Calculated properties

Compound	Space group	System	Functional	Remark	Result
bare AlN(10-10)	-	reaction SiH4(g) → SiH3* + H* (dissociative adsorption; SiH3 goes to the Al atom and H to the N atom) at two top atoms that surface each other across a trough (bare Al and bare N), A = 1.23 nm² per surface cell	ωB97M-V//r²SCAN+rVV10	r2SCAN+rVV10 missed its lab check on barriers	barrier height referenced to the adsorbed state 0.83 eV; transition-state energy relative to the separated reactants 0.26 eV; barrier for the reverse reaction 1.80 eV
the product complex of the gas-phase abstraction TaCl5 + SiCl3 → TaCl4 + SiCl4	-	doublet	ωB97X-D3(BJ)	-	S − S(separated reactants) at 298 K and 1 bar -156.8 J/(mol K); length of the additional Ta-Cl bond between the two reactants 2.84 Å; Mayer bond order for the additional inter-reactant Ta-Cl bond 0.21; Hirshfeld charge of the first reactant fragment -0.28 e; fragment spin population of reactant 1 0.96
gaseous GaBr3(CO)⁻	-	doublet, anion of: tribromo(carbonyl)gallium	ωB97X-D3(BJ)	-	charge on the Ga atom from Hirshfeld population analysis (HPA) 0.29 e; Hirshfeld charge on each Br atom -0.32 e; Hirshfeld fragment charge of CO -0.33 e; integrated spin density on the Ga atom (Hirshfeld partitioning) 0.17; lowest spin population on an individual bromine atom from Hirshfeld analysis 0.02; highest Br Hirshfeld spin population 0.06
aqueous cleavage of the Si-N bond of SiF3-NHSiH3 (a cluster model of silicon nitride) by acetic acid	-	3 extra explicit H2O, [etchant] = 1 M, associative alternative to the lowest pathway found	LC-ωPBE-D3(BJ)/SMD//B3LYP-D4	this method missed its lab check; rough, as a constrained structure stands in for a saddle; ωB97M-V's Si-N barriers are far below those from measured etch rates	overall free-energy barrier ΔG‡ (25 °C, largest climb from the reactants or any earlier minimum) 51.9 kJ mol⁻¹
diamond cubic Si	Fd-3m, No. 227	substitutional N dopant, charge 0, spin 1/2, about C3v symmetry, nucleus: Si with 4 Si at 2.32 to 2.35 Å, 2.32 Å from the atom with the most spin, mean of 3 alike	r²SCAN on HSE06 geometries	the isotropic part lacks core polarization	isotropic hyperfine constant a(²⁹Si) 7.09 MHz; b(²⁹Si) (A∥ = a + 2b) -1.18 MHz
Hf(OiPr)4 adsorbed on hydroxylated α-Al2O3(0001), with 15.3 bridging OH per nm²	-	intact molecule, surface coverage 0.73 nm^-2	RPBE-D3//r²SCAN+rVV10	not checked against measurements; counts from the monomer, though the vapour can be largely dimers	ΔE_ads (negative means binding) -2.09 eV
gaseous n-C4F9⁺	-	singlet, cation of: nonafluorobutyl radical	ωB97X-D3(BJ)	-	minimum bond length d_min(C–F) 1.242 Å; length of the longest C–F bond 1.392 Å; shortest C–C bond 1.560 Å; length of the longest carbon–carbon bond 1.574 Å
Ti(CH3)Cl3* + H* → Ti(CH3)Cl2* + HCl* over the Al-terminated γ-TiAl (110) surface	-	-	rev-vdW-DF2	this method puts whole depositions too far uphill	reaction energy for separately adsorbed reactants and products 2.13 eV
bare TiN(100) slab	-	bis(tert-butylimido)bis(dimethylamido)molybdenum adsorbed on a full inhibitor layer of butanal (bound by butanal → C4H7O* + ½ H2; 5.6 per nm²), in-plane cell area 1.78 nm², pressure of the gas 10 Pa	transition-state theory on optB88-vdW//r²SCAN+rVV10	not checked against measurements; its electronic state is in doubt; with estimated vibrations	lg θ_eq for molecular adsorption at 250 °C, with no reactions considered -7.0
gaseous ReH2⁺	-	cation of: rhenium dihydride	ωB97M-V//ωB97X-D3(BJ)	-	spin multiplicity of the ground state 5
single Cs atom on free-standing monolayer 1H-MoS2 with one S of the top layer substituted by O	-	initial adsorption site, atom arriving from below	r²SCAN+rVV10	this method missed its lab check	out-of-plane position relative to the sheet center plane -4.42 Å
molecular O2 trapped interstitially in an amorphous In/Ga/Zn oxide, In:Ga:Zn = 1:1:2	-	at a site beside a void where it rests at charge 0 as a triplet O2 molecule, with O bonded to no metal, and O bonded to Zn at 2.36 Å, Zn at 2.44 Å	HSE	a learned potential made the glass; not checked against measurements, and a related check on crystals missed; one site in one model	E_CBM - E(0/2−) 0.70 eV; E_CBM - E(0/−) 0.64 eV; E_CBM - E(−/2−) 0.76 eV